Simulation summary

## Hf3O3N2 (Cmcm)
DFT (r2SCAN) results
ΔH$_f$: -3.0 eV/atom

## CrVO3 (R3c)
r2SCAN+U results
ΔH$_f$: -2.4 eV/atom

## SrBr2 (Pnma)
r2SCAN+rVV10 results
ΔH$_f$: -2.4 eV/atom
observed: SrBr2 (P4/n): formation enthalpy -717.6 kJ/mol (298 K)

## UNiSn (F-43m)
DFT (r2SCAN) results
ΔH$_f$: -0.4 eV/atom

## pyrochlore Nd$_2$Zr$_2$O$_7$
DFT (r2SCAN) results
ΔH$_f$: -3.7 eV/atom
observed: formation enthalpy -967.24 kcal/mol, or -3.8131 eV/atom (298 K)

## CaCr$_2$F$_{10}$ (C2, monoclinic)
r2SCAN+U results
ΔH$_f$: -3.0 eV/atom

## β-CdP2 (P43212)
DFT (r2SCAN) results
ΔH$_f$: -0.2 eV/atom

## NdZnAsO (P4/nmm, tetragonal)
DFT (r2SCAN) results
ΔH$_f$: -2.0 eV/atom

## Ca$_2$SeS (R$\bar{3}$m, rhombohedral)
DFT (r2SCAN) results
ΔH$_f$: -2.4 eV/atom

## FeI$_2$ (C2/m, monoclinic)
r2SCAN+U+rVV10 results
ΔH$_f$: -0.4 eV/atom
observed: FeI2 (trigonal, P-3m1): formation enthalpy -116 kJ/mol

## AlPS$_4$ (P222, orthorhombic)
r2SCAN+rVV10 results
ΔH$_f$: -0.7 eV/atom

## Ca$_4$BiPO (I4mm, tetragonal)
DFT (r2SCAN) results
ΔH$_f$: -1.8 eV/atom

## GaCr$_4$Se$_8$ (F$\bar{4}$3m, cubic)
DFT (r2SCAN) results
ΔH$_f$: -0.8 eV/atom

## Sr$_2$Cu$_2$ZrS$_5$ (C2/m, monoclinic)
DFT (r2SCAN) results
ΔH$_f$: -1.6 eV/atom

## AgPtAsS$_2$ (Cmc2$_1$, orthorhombic)
DFT (r2SCAN) results
ΔH$_f$: -0.4 eV/atom

## Ca$_5$V$_3$O$_{13}$ (P6$_3$/m, hexagonal)
DFT (r2SCAN) results
ΔH$_f$: -3.0 eV/atom

## Sr$_2$Ca(PO$_4$)$_2$ (R$\bar{3}$m, rhombohedral)
DFT (r2SCAN) results
ΔH$_f$: -3.1 eV/atom

## Ba3Bi2MgO9 (P-3m1)
DFT (r2SCAN) results
ΔH$_f$: -2.2 eV/atom

## KCo$_2$Se$_2$ (I4/mmm, tetragonal)
DFT (r2SCAN) results
ΔH$_f$: -0.6 eV/atom

## TiWO$_4$ (Cmmm, orthorhombic)
r2SCAN+U results
ΔH$_f$: -2.6 eV/atom

## NaEuAsS$_4$ (Ama2, orthorhombic)
DFT (r2SCAN) results
ΔH$_f$: -1.1 eV/atom

## BaGaAlS$_4$ (P4/nbm, tetragonal)
r2SCAN+rVV10 results
ΔH$_f$: -1.6 eV/atom

## KCuNpS3 (Cmcm)
DFT (r2SCAN) results
ΔH$_f$: -1.5 eV/atom

## Sr$_3$GeO$_5$ (P4/ncc, tetragonal)
DFT (r2SCAN) results
ΔH$_f$: -2.8 eV/atom